With PBEsol, we obtain for LaMn₂SiN (space group No. 63) an optical reflectance for 589 nm light of 52.41 %, a 589 nm refractive index of 3.209, an extinction coefficient k at 589 nm of 3.042, a 193 nm refractive index of 1.729 and an extinction coefficient k at 193 nm of 1.999.
With BEEF-vdW, we obtain for V₅Ru₄Pt (space group No. 123) an optical reflectance for 589 nm light of 61.70 %, a 589 nm refractive index of 4.651, an extinction coefficient k at 589 nm of 4.079, a 193 nm refractive index of 0.860 and an extinction coefficient k at 193 nm of 2.548.
Calculations on Al2Pt (space group Cmc21) with PBEsol (remark: doubtful) yield an optical reflectance for 589 nm light of 55.35 %, a 589 nm refractive index of 2.580, an extinction coefficient k at 589 nm of 3.209, a 193 nm refractive index of 1.429 and an extinction coefficient k at 193 nm of 2.173.
With HSE06+BSE, we obtain for ZnAl₂S₂TeSe (space group No. 1) an optical reflectance for 589 nm light of 21.21 % and a 589 nm refractive index of 2.708.
Calculations on GaAlNP (space group No. 31) with rev-vdW-DF2 yield an optical reflectance for 589 nm light of 30.02 %, a 589 nm refractive index of 3.390, an extinction coefficient k at 589 nm of 0.322, a 193 nm refractive index of 2.095 and an extinction coefficient k at 193 nm of 2.366.
With r2SCAN, we obtain for HfPdNiAl (space group No. 186) an optical reflectance for 589 nm light of 37.80 %, a 589 nm refractive index of 3.037, an extinction coefficient k at 589 nm of 1.799, a 193 nm refractive index of 1.677 and an extinction coefficient k at 193 nm of 1.873.
Calculations on Ru₄Pd₄Ni (space group No. 139) (+3% strain applied along the [001] axis) with PBEsol yield an optical reflectance for 589 nm light of 77.16 %, a 589 nm refractive index of 2.617, a 193 nm refractive index of 0.765 and an extinction coefficient k at 193 nm of 2.079.
Calculations on tetragonal TaRu (under biaxial strain of -1% in the (100) plane) with PBEsol yield an optical reflectance for 589 nm light of 49.99 %, a 589 nm refractive index of 3.847, an extinction coefficient k at 589 nm of 2.697, a 193 nm refractive index of 1.296 and an extinction coefficient k at 193 nm of 2.947.